We ran HSE on Ca₅Ga₂N₄ in Cmce, no. 64 (remark: doubtful: it includes the strain energy of another functional's geometry) and found that its formation energy is -0.7 eV/atom. We ran GGA-PBEsol on Si at the P position (SiP) (next to 3 Al and 1 In) in InAl₅P₆ in C222, no. 21 (1 of 12 replaced) and found that its calculated widest gap near the Fermi level is 0.906 eV and its calculated gap between filled and empty levels is 0.000 eV. We ran r²SCAN on Ti at the Mo position (TiMo) in Chevrel-phase SrMo₆Se₈ (1 of 12 replaced) (remark: doubtful: the average over energy may be far from the value at the Fermi level itself, and can even change the other way) and found that its density of states within about 0.4 eV of the Fermi level is 0.334 states/eV per atom. We ran HSE on the (001) surface of ScAu8Ga2 in P-1 (14.8 Å film) and found that its calculated band gap is 0.0 eV. We ran r²SCAN on VAl₁₂ in Im-3, no. 204 and found that its lattice constant a is 7.526 Å. When Cr4VTe8 in P-3m1 is calculated with r²SCAN, the density of states within about 0.4 eV of the Fermi level is 0.412 states/eV per atom, the spin polarisation near the Fermi level is 63.91 % and the largest spin moment on one atom is 3.209 μB. We ran HSE on a (100)-oriented LaIrRhAs₂ surface in P4/nmm, no. 129 (thickness t = 4.3 Å) (remark: doubtful: it includes the strain energy of another functional's geometry) and found that its surface energy is 1.0 J/m2. When the (110) surface of NbV4Fe5 in P4/mmm (4.0 Å film) is calculated with r²SCAN (remark: doubtful), the work function is 4.3 eV. We ran HSE on Cl at the S position (ClS) (site 5 of 6) in Mg₃CdZn₂S₆ in R3m, no. 160 (1 of 18 replaced) (remark: doubtful: it includes the strain energy of another functional's geometry) and found that its substitution energy is 1.4 eV. We ran optB88-vdW on luzonite (Cu₃AsS₄) and found that its density of states within about 0.4 eV of the Fermi level is 0.264 states/eV per atom. When ordered Cd₀.₂₅Zn₀.₇₅S₀.₇₅Se₀.₂₅ in Cm, no. 8 is calculated with PET-OMat-S (machine-learned potential) (remark: without LO-TO splitting), the highest zone-center phonon is 306 cm-1. When V₂AlN in P6₃/mmc, no. 194 is calculated with GGA-PBEsol (remark: without LO-TO splitting), the highest zone-center phonon is 631 cm-1. We ran optPBE-vdW on the (110) surface of CoNi3 in P4/mmm (6.9 Å film) and found that its density of states within about 0.2 eV of the Fermi level is 1.437 states/eV per atom, its spin polarisation near the Fermi level is -74.65 % and its largest spin moment on one atom is 1.844 μB. When a (001)-oriented Mg₅ZnGa₆ surface in Immm, no. 71 (thickness t = 19.0 Å) is calculated with N12, the density of states within about 0.2 eV of the Fermi level is 0.386 states/eV per atom. We ran r²SCAN on the (100) surface of paramontroseite VO2 in Pnma (9.3 Å film) and found that its magnetic moment is 0.3 μB/atom. When the (010) surface of ScAlO3 in P21/m (9.7 Å film) is calculated with r²SCAN+rVV10, the surface energy is 1.8 J/m2. When a (001)-oriented ZrNiSi surface in P4/nmm, no. 129 (thickness t = 19.0 Å) is calculated with HSE, the density of states within about 0.2 eV of the Fermi level is 0.311 states/eV per atom. We ran GGA-PBEsol on a (100)-oriented Zr₃W₃N₄ surface in C2, no. 5 (thickness t = 11.8 Å) and found that its calculated band gap is 0.0 eV. When S at the N position (SN) in Na₅MoNO₄ in Cmcm, no. 63 (1 of 4 replaced) is calculated with r²SCAN+D3(BJ)-ATM (remark: doubtful: it includes the strain energy of another functional's geometry), the substitution energy is -0.3 eV. We ran r²SCAN+D3(BJ) on a 2D form of C₂N₂H₅Cl in Cmc2₁, no. 36 (1-layer slab) (remark: doubtful) and found that its ionization potential is 7.5 eV. When Pb substituting for Bi in Pd6CuBi in P4/mmm (1 in 4) is calculated with r²SCAN, the substitution energy is -0.1 eV. When As at the S position (AsS) (site 4 of 4) in ordered Hf₀.₇₅Zr₀.₂₅S₂ in C2/m, no. 12 (dopant: As, 12.5%) is calculated with rVV10, the calculated gap between filled and empty levels is 0.000 eV. We ran GGA-PBEsol on a neutral vacant Cu site (VCu) in MnCu₂Al Heusler alloy (relative to the pure elements, supercell of 32 atoms) and found that its formation energy is 1.0 eV. We ran GGA-PBEsol on Bi3As5Te6 in Pm and found that its energy of mixing from Bi4Te3 and As4Te3 in the R-3m structure is 17.73 meV/atom.